Calculated properties

low-density amorphous InGaZnO₄ (5.53 g/cm³), In atom (bonded to 5 O; 3.86 Å from the defect) at interstitial H (charge -1; as H on metal; nearest metals In at 1.8 Å, In at 2.0 Å, In at 3.3 Å, Zn at 3.4 Å and Ga at 3.4 Å) | HSE06 on r2SCAN geometries (remark: such values missed their lab check, which had only other elements; a learned potential made the glass; usually not the lowest form at this charge) | quadrupole coupling constant C_Q of ¹¹⁵In: -135 MHz